Computed values

## SrCu2SiS3Se (space group P1), ε_biax = -0.8% in the (001) plane
DFT (r2SCAN) results
remark: without LO-TO splitting
highest Γ-point phonon frequency: 514 cm^-1

## La2Pd2O3N (space group Fmmm), at the lattice parameters of La2Ni2O3N
MACE-MPA-0 (machine-learned potential) results
remark: without LO-TO splitting
highest Γ-point phonon frequency: 796 cm^-1